With DFT (r2SCAN), we obtain for Sc4In2AlGaN8 (Fmm2) a Sc2InAlN4–Sc2InGaN4 mixing energy (Pmm2 endmembers as reference) of -1.671 meV per atom.